| Crystal | Space group | Method | Remark | Onset of direct absorption at 1 per μm [eV] | Calculated onset above band gap [eV] | Onset of direct absorption at 10 per μm [eV] | Direct absorption at 589 nm [per μm] | Efficiency of an ideal solar cell 0.5 μm thick by direct absorption [%] |
|---|---|---|---|---|---|---|---|---|
| GeO<sub>5</sub>PbZr | C2/c | r²SCAN shifted to the HSE06 gap | - | 4.67 | 0.35 | 5.25 | 0.00 | 0.0 |
| O<sub>6</sub>PoPu<sub>2</sub> | P-3m1 | r²SCAN shifted to the HSE06 gap | - | 3.07 | 0.18 | 3.20 | 0.00 | 3.6 |
| C<sub>10</sub>H<sub>8</sub>N<sub>2</sub>O<sub>8</sub> | P2<sub>1</sub>/c | r²SCAN+rVV10 shifted to the HSE06 gap | - | 3.31 | 0.31 | 3.98 | 0.00 | 2.2 |
| Ca<sub>2</sub>N<sub>4</sub>SrW | Pmn2<sub>1</sub> | r²SCAN shifted to the HSE06 gap | - | 3.86 | 0.13 | 4.28 | 0.00 | 0.2 |
| BiKLi<sub>6</sub>O<sub>6</sub> | R-3m | r²SCAN shifted to the HSE06 gap | - | 3.77 | 0.53 | 4.07 | 0.00 | 0.3 |
| Fr2Fe3F8 | C2/m | r²SCAN+U shifted to the HSE06 gap | - | 4.23 | 1.33 | 7.39 | 0.00 | 0.0 |
| MnH₂CPO₆ | C2/m | r²SCAN+U shifted to the HSE06 gap | - | 4.56 | 0.03 | 6.07 | 0.00 | 0.0 |
| CuPaBO5 | C2/c | r²SCAN shifted to the HSE06 gap | - | 3.94 | 0.21 | 4.99 | 0.00 | 0.1 |
| Ba3Br5Cl | C2/c | r²SCAN+rVV10 shifted to the HSE06 gap | - | 6.16 | 0.32 | 6.51 | 0.00 | 0.0 |
| NaNdSSe | R3m | r²SCAN+rVV10 shifted to the HSE06 gap | 4f levels left out | 3.45 | 0.75 | 3.51 | 0.00 | 1.1 |
| BaO<sub>6</sub>SbSrY | P222 | r²SCAN shifted to the HSE06 gap | - | 6.16 | 0.56 | 6.63 | 0.00 | 0.0 |
| ZnTa<sub>2</sub>O<sub>6</sub> (zinc tantalate) | Imm2 | r²SCAN shifted to the HSE06 gap | - | 4.82 | 0.36 | 5.07 | 0.00 | 0.0 |
| BrCa<sub>6</sub>H<sub>2</sub>N<sub>3</sub> | P-3m1 | r²SCAN shifted to the HSE06 gap | - | 3.32 | 0.21 | 3.63 | 0.00 | 2.1 |
| MgTe (magnesium telluride) | R-3m | r²SCAN+rVV10 shifted to the HSE06 gap | - | 3.24 | 0.40 | 4.21 | 0.00 | 2.9 |
| Cl<sub>6</sub>KReTl | P-31c | r²SCAN+rVV10 shifted to the HSE06 gap | - | 3.02 | 0.06 | 3.17 | 0.00 | 2.9 |
| SrCaTiO4 | I4mm | r²SCAN shifted to the HSE06 gap | - | 4.48 | 1.01 | 4.60 | 0.00 | 0.1 |